Simulation summary

compound; case; method; remark; result
wurtzite AlN(0001) capacitor with shorted RhAl(110) electrodes; 8 cation planes thick, CsCl-type RhAl strained to fit the film, abrupt single-domain model, at the interface that the polarization points away from; r2SCAN+rVV10; "not checked against measurements; the electrode is strained by up to 6.4%"; "areal density of contacts from the film's Al to the electrode's Al 4.8 per nm²; shortest length of contacts from the film's Al to the electrode's Al 2.72 Å; mean length of contacts from the film's Al to the electrode's Al 2.78 Å; areal density of contacts from the film's Al to the electrode's Rh 8.4 per nm²; shortest length of contacts from the film's Al to the electrode's Rh 2.75 Å; mean length of contacts from the film's Al to the electrode's Rh 2.98 Å"
shorted parallel-plate capacitor made of (0001)-oriented WZ Al₀.₆₇Sc₀.₃₃N and (001)-oriented, aluminum-terminated RhAl electrodes; 8 cation planes thick, ordered alloy with zigzag chains of the rarer cation, CsCl-type RhAl strained to fit the film, abrupt single-domain model, at the interface that the polarization points away from; r2SCAN+rVV10; "not checked against measurements; the electrode is strained by up to 5.3%"; "areal density of contacts from the film's Al to the electrode's Al 4.8 per nm²; shortest length of contacts from the film's Al to the electrode's Al 2.83 Å; mean length of contacts from the film's Al to the electrode's Al 2.84 Å"